Computed values

With r²SCAN, we obtain for monoclinic Li4CrPo3O12 [P2] a NN Cr–O separation of 1.86 Å, a NN Li–O separation of 1.90 Å and a NN Po–O separation of 2.04 Å.
With r²SCAN, we obtain for HfTiFe2Rh2Al2 [P-4m2] a hull distance of 38 meV atom⁻¹, an atomization energy per atom of 5.49 eV atom⁻¹, a density ρ of 9.07 g/cm³ and a formation energy with SOC of -0.692 eV atom⁻¹.